First-principles data

When ZnPbSi (F-43m) is calculated with rSCAN (remark: doubtful: it includes the strain energy of another functional's geometry), the ΔH_mix relative to Zn₂Si (Fm3̄m) and Pb₂Si (Fm3̄m) is 185.5 meV/atom.